ordered Sc0.5Al0.5N (C2/m), substitutional Si impurity at the Al site (Si_Al) (site 2 of 2), 1 out of 6 / PET-OMAD-S (machine-learned potential) / substitution energy: 1.47 eV
β-Si3N4, substitutional O impurity at the N site (O_N) (site 2 of 2), 1 out of 24 / PBE+D3(BJ) (remark: doubtful: it includes the strain energy of another functional's geometry) / substitution energy: 1.26 eV
SnGeBi4Te8 (P-1), substitutional P impurity at the Te site (P_Te) (site 2 of 4), 1 out of 16 / rVV10 / substitution energy: 1.08 eV
ordered Mg0.5Cd0.5Te (R3m), substitutional Zn impurity at the Mg site (Zn_Mg), -2% biaxial strain in the (0001) plane (cubic {111}), 1 in 7 substituted / MACE-MPA-0 (machine-learned potential) / substitution energy: 0.78 eV
ordered Sn0.2Ge0.2Si0.6 (R3m), substitutional Sb impurity at the Si site (Sb_Si) (site 2 of 6), 1 out of 18 / DFT (PBE) (remark: doubtful: it includes the strain energy of another functional's geometry) / substitution energy: 0.65 eV
GaAl3N2As2 (R3m), substitutional Si impurity at the N site (Si_N) (next to 3 Al and 1 Ga), 1 out of 8 / SCAN (remark: doubtful: it includes the strain energy of another functional's geometry) / substitution energy: 1.79 eV
BaSb2O6 (P-31m), substitutional Y impurity at the Ba site (Y_Ba), 1 out of 6 / DFT (r2SCAN) / substitution energy: 1.12 eV
Hf2Au (I4/mmm), substitutional vanadium impurity at the Hf site, -0.75% biaxial strain in the (001) plane, 1/18 doping / r²SCAN+SOC (remark: doubtful: it includes the strain energy of another functional's geometry) / substitution energy: 1.26 eV